DFT results

ordered Sc0.625Al0.375N in #166, at 8 GPa; DFT (LDA) (remark: doubtful: the gap is so narrow that the bands may be inverted); mh* (harmonic average over directions) 0.439 m_0
ordered Ge0.75Si0.25 in #115; GFN1-xTB (tight binding); atomic volume 23.7 A^3/atom